DFT results

According to r2SCAN with a full core hole, an O atom (neighbours Ga at 1.83 Å (which has 4 O), Ga at 1.86 Å (5 O), Zn at 2.11 Å (5 O); 3.39 Å from the defect) at an O vacancy (charge 0; the missing O was bonded to 2 In and 2 Zn; nearest metals In at 2.0 Å, In at 2.2 Å, Zn at 2.6 Å, Zn at 3.1 Å and In at 3.7 Å) in amorphous In-Ga-Zn-O (In:Ga:Zn = 2:1:2) (remark: such values missed their lab check; a learned potential made the glass; it may ionize in a larger cell) has a shift of the onset of the O K-edge absorption (relative to the same atom without the defect) of 0.10 eV and a shift of the centroid of the O K-edge absorption (relative to the same atom without the defect) of 0.15 eV.

According to a collision-limit estimate on CCSD(T)//PBE0-D3(BJ), the gas-phase reaction Rh(acac)(C2H4)2 → Rh(C2H4)2 + acac (acac: acetylacetonato) (remark: not checked against measurements) has a log10 of an upper bound on the high-pressure rate constant in s⁻¹ (200 °C) of -20.6, a log10 of an upper bound on the high-pressure rate constant in s⁻¹ (300 °C) of -13.3 and a log10 of an upper bound on the high-pressure rate constant in s⁻¹ (400 °C) of -8.1.

At the B2GP-PLYP-D3(BJ)//ωB97X-D3(BJ) level, gaseous ZnMe(OiPr) (name: isopropoxo(methyl)zinc) (remark: not checked against measurements) shows a vertical ionization energy of 9.31 eV and an adiabatic ionization energy of 8.90 eV.

At the B3LYP-D4/C-PCM level, the intermediate in the aqueous cleavage of the Ga-O bond of Ga(OH)F(H2O)-OGa(OH)2(H2O) (a cluster model of Ga2O3) by H3PO4 (3 further explicit waters, etchant at 1 mol/L, a path on which the metal first binds the new group; at this point: with the bond whole and a new group other than water on the metal) shows a Ga-O distance (bond to the leaving group) of 1.969 Å.

At the r2SCAN+rVV10 level, the CsCl-type RhAl(110) / one sheet of graphene / CsCl-type RhAl(110) junction (listed from the bottom up, matched at 5:12:5 surface cells, strained by up to 0.6%, each crystal's close-packed rows turned from the last one's by 5° then 5°, taking the sheet's zigzag rows) (remark: the same calculation in r2SCAN missed its lab check; an idealized interface) shows a work of adhesion (between the graphene and the upper RhAl) of 0.45 J/m².

At the r2SCAN on r2SCAN+rVV10 geometries level, the reaction Si-O + H2O → Si-OH + H-O of one molecule with one Si-O bond in P-doped silica glass (PSG, atomic P/Si = 1/8, Si32P4O74 supercell) (at the bond with the lowest transition state found) (remark: barely checked against measurements; the glass is a bond-switching model; probably about 0.2 eV too low, to judge by coupled cluster on molecules) shows an activation barrier (from the molecule's lowest state beside the bond) of 0.84 eV.

At the ωB97M-V//ωB97X-D3(BJ) level, the gas-phase formation of SiHCl2N(CH3)2 and HCl from SiHCl3 and HN(CH3)2 by protonolysis shows a Eckart tunneling factor at the highest transition state (100 °C) of 1, a Eckart tunneling factor at the highest transition state (200 °C) of 1, a Eckart tunneling factor at the highest transition state (300 °C) of 1 and a Eckart tunneling factor at the highest transition state (400 °C) of 1.

According to HSE06 on r2SCAN geometries, an In atom (bonded to 5 O at 2.12 to 2.17 Å) in amorphous InGaZnO4 generated with a cooling rate of 270 K/ps (defect-free, quenched sample 2) (remark: such values missed their lab check, which had only other elements; a learned potential made the glass) has a quadrupole coupling C_Q of ¹¹⁵In of 232 MHz.